Simulation summary

DFT (PBEsol) gives AgTl$_3$Te$_2$ (1 0 0) [P2$_1$/c, No. 14] (9.9 Å film) an E$_{vac}$ − E$_{VBM}$ of 4.5 eV.
HSE06 hybrid DFT gives a neutral V$_{In}$ center in InAl$_3$P$_4$ [P$\bar{4}$m2, No. 115] (64-atom cell, from the pure elements) (remark: doubtful: it includes the strain energy of another functional's geometry) an E$_f$ of 4.9 eV.
HISS predicts that KPrO$_2$ [R$\bar{3}$m, No. 166] has a largest on-site spin moment of 1.908 Bohr magnetons.
rVV10 gives a neutral S$_{i}$ center in Pt$_5$S$_3$Se$_6$Te [P3m1, No. 156] (45-atom cell, from the pure elements) an E$_f$ of 0.9 eV.
PBEsol+DMFT gives Cs$_2$PdSb$_2$ [Cmcm, No. 63] a theoretical E$_g$ of 1.2 eV.
BEEF-vdW gives a neutral V$_{Ti}$ center in ScTiPd$_2$ [P4/mmm, No. 123] (32-atom cell) a density of states within about 0.4 eV of the Fermi energy of 1.102 states/eV per atom.
HISS predicts that Hf$_3$Se$_4$ [C2/m, No. 12] has a density of states within about 0.2 eV of the Fermi energy of 0.377 states/eV per atom.
DFT-LDA predicts that Mg$_2$ScZn (1 1 0) [P4mm, No. 99] (17.8 Å film) has a density of states within about 0.2 eV of the Fermi energy of 0.780 states/eV per atom.
r2SCAN meta-GGA gives Sc$_3$IrRhCu [C2/m, No. 12] a density of states within about 0.4 eV of the Fermi energy of 0.522 states/eV per atom and a ΔH$_{mix}$ relative to Sc$_3$Ir$_2$Cu (Cmmm) and Sc$_3$Rh$_2$Cu (Cmmm) of -4.780 meV per atom.
DFT (PBEsol) gives Au$_6$Cu$_5$In [P2/m, No. 10] (remark: without LO-TO splitting) a highest phonon wavenumber at q = 0 (without LO–TO splitting) of 201 1/cm.
TM predicts that Sr$_2$CaPd$_4$In$_3$ [C222, No. 21] has a density of states within about 0.4 eV of the Fermi energy of 0.556 states/eV per atom.
r2SCAN meta-GGA gives a neutral Zn$_{Sc}$ center in Sc$_3$Co$_2$Zn$_3$ [P$\bar{6}$2m, No. 189] (24-atom cell) a density of states within about 0.4 eV of the Fermi energy of 0.739 states/eV per atom.
DFT-LDA predicts that the (10-10) surface of Hf2IrAl3 [P63/mmc] (13.5 Å film) has an electron work function of 3.7 eV.
DD-r²SCANH predicts that SiO$_2$ [P6$_3$22, No. 182] has a theoretical widest gap in the density of states around E$_F$ of 10.32 eV and a theoretical highest occupied to lowest unoccupied eigenvalue gap of 10.32 eV. Experimentally, SiO2 (phase not stated) has a band gap of 9.0 eV (300 K).
HSE06 hybrid DFT gives LaRuIn (10$\bar{1}$0) [P$\bar{6}$2m, No. 189] (12.9 Å film) a theoretical E$_g$ of 0.0 eV.
WC gives SrSiSO$_2$ [P4/mmm, No. 123] (remark: doubtful: it includes the strain energy of another functional's geometry) a ΔH$_{mix}$ relative to SrSiO$_3$ (Pm$\bar{3}$m) and SrSiS$_3$ (Pm$\bar{3}$m) of 346.5 meV per atom.
DFT (PBEsol) gives an In$_{Sn}$ center (site 2 of 5) in Sn$_5$Ge$_8$Si [Cm, No. 8] (1 in 15) a ΔE$_{sub}$ of 0.3 eV.
PBEsol+SOC predicts that a Hf$_{V}$ center in Ta$_2$VSi$_2$ [P4/mbm, No. 127] (1 in 6) has a density of states within about 0.4 eV of the Fermi energy of 0.628 states/eV per atom.
DFT-LDA predicts that a neutral V$_{Ir}$ center (next to 7 Hf and 4 Ir) in Hf$_6$Ir$_5$Rh [P$\bar{1}$, No. 2] (24-atom cell, from the pure elements) (remark: doubtful: it includes the strain energy of another functional's geometry) has an E$_f$ of 2.9 eV.
HSE06 hybrid DFT gives ZrPdIn$_5$ [P4/mmm, No. 123] a density of states within about 0.4 eV of the Fermi energy of 0.396 states/eV per atom.
HSE06 hybrid DFT predicts that ScZrBi (1 0 0) [P4/nmm, No. 129] (10.6 Å film) (remark: doubtful: it includes the strain energy of another functional's geometry) has a specific surface energy of 1.3 J/m².
PET-OMAD-S (machine-learned potential) predicts that Mg$_2$Cd$_4$Se$_2$S$_3$Te [Cm, No. 8] has a formation energy per atom of -0.8 eV atom⁻¹.
AM05 gives a Cu$_{Mn}$ center in MnSe [I$\bar{4}$m2, No. 119] (1 in 16) a net μ$_{spin}$ per cell of 4 Bohr magnetons and a largest on-site spin moment of 4.111 Bohr magnetons.
r2SCAN meta-GGA gives TaNb$_3$O$_8$ (0 0 1) [Immm, No. 71] (7.0 Å film) (remark: doubtful: the cell may not be fully relaxed) a specific surface energy of 1.1 J/m².
r2SCAN meta-GGA predicts that CaSc$_2$Pd$_2$ (1 0 0) [P4/mbm, No. 127] (7.8 Å film) has a density of states within about 0.2 eV of the Fermi energy of 0.871 states/eV per atom.
r2SCAN meta-GGA predicts that Hf$_2$Te$_3$ (0 1 0) [P2$_1$/m, No. 11] (9.7 Å film) has an electron work function of 4.4 eV.
r2SCAN meta-GGA gives a (11$\bar{2}$0)-oriented film of VTlF$_2$ (about 10 Å thick (on the ordered crystal's own axes), with Ga for the outermost Tl) (remark: doubtful) a density of states within about 0.2 eV of the Fermi energy of 0.167 states/eV per atom and a DOS spin polarization near E$_F$ of 10.25 %.
mTASK gives the (100) surface of GaAl2BN4 [I-4] (8.5 Å film) (remark: doubtful: a missing or small moment may come from starting with too little spin, or none) an electron affinity χ of 5.4 eV.
HSE06 hybrid DFT predicts that Ga7As3Sb4 [Cm] has a theoretical highest occupied to lowest unoccupied eigenvalue gap of 0.117 eV.
PBEsol+DMFT predicts that a (111)-oriented film of Ti$_6$Al$_2$C (about 14 Å thick (on the ordered crystal's own axes)) has a max. long-lived d moment (PM state) of 0.340 Bohr magnetons and a largest instantaneous d-shell magnetic moment of 1.644 Bohr magnetons.
r2SCAN meta-GGA gives MgNi2Pd2Ag4 [Immm] a cell volume per atom of 15 Å3/atom.
HSEsol+SOC predicts that PbO$_2$ (0 1 0) [Pnnm, No. 58] (12.5 Å film) (remark: doubtful: it includes the strain energy of another functional's geometry) has a specific surface energy of 1.0 J/m².